First-principles data

r2SCAN run on Ti7Ni3 (P6_3mc, No. 186), (10-11) face, spin polarization neglected finished: E_surf = 2.06 J/m²
r2SCAN+rVV10 run on C18H5BO2NSClF10 (P-1, No. 2), (010) face finished: E_surf = 0.10 J/m²
r2SCAN run on ZrMn4Ni15 (P4/mmm, No. 123), (100) face finished: E_surf = 2.40 J/m²
r2SCAN run on PaZn3 (P6_3/mmc, No. 194), (11-20) face finished: E_surf = 1.47 J/m²
r2SCAN run on Pd5P (C2/m, No. 12), (110) face finished: E_surf = 1.32 J/m²
r2SCAN run on HfTa3Ga2 (Fmm2, No. 42), (010) face finished: E_surf = 2.92 J/m²
r2SCAN run on CaNi5 (P6/mmm, No. 191), (21-30) face finished: E_surf = 1.82 J/m²
r2SCAN+rVV10 run on Ge3Te4 (R-3m), (0001) surface finished: E_surf = 0.19 J/m²
r2SCAN run on Ca4Ti4O11 (P1, No. 1), (001) face finished: E_surf = 1.10 J/m²
r2SCAN run on Li2Sn(OH)6 (P-31m, No. 162), (0001) face finished: E_surf = 0.16 J/m²
r2SCAN run on CuHgTe2 (I-42d, No. 122), (103) face finished: E_surf = 0.28 J/m²
r2SCAN run on orthorhombic LaYO3, (121) face finished: E_surf = 1.13 J/m²
r2SCAN run on Sr2TeF2 (I4/mmm, No. 139), (103) face finished: E_surf = 0.49 J/m²
r2SCAN run on Fe3Pt4Al (P4/mmm, No. 123), (113) face finished: E_surf = 1.87 J/m²
r2SCAN run on LaFe9Si4 (I4/mcm, No. 140), (103) face finished: E_surf = 1.95 J/m²
r2SCAN+rVV10 run on AgFe2GaTe4 (I-42m), (102) surface finished: E_surf = 0.47 J/m²
r2SCAN+rVV10 run on Cd4TeSe2S (I-42m, No. 121), (001) face finished: E_surf = 0.56 J/m²
r2SCAN+rVV10 run on AgCuZnGeTe4 (I-4, No. 82), (110) face (remark: may be polar) finished: E_surf = 0.52 J/m²
r2SCAN run on Fe4Ni15Rh (P4/mmm, No. 123), (001) face finished: E_surf = 2.40 J/m²
r2SCAN run on Pm2RhSi3 (P6/mmm, No. 191), (0001) face finished: E_surf = 1.70 J/m²
r2SCAN run on TlAl(CO3)2 (R-3), (0001) surface (remark: may be polar) finished: E_surf = 0.86 J/m²
r2SCAN+rVV10 run on chalcopyrite ZnGeP2 (I-42d, No. 122), (110) face finished: E_surf = 1.04 J/m²
r2SCAN run on NaTl2InF6 (Fm-3m, No. 225), (111) face finished: E_surf = 0.40 J/m²
r2SCAN run on BaTcO3 (Pm-3m), (210) surface finished: E_surf = 1.55 J/m²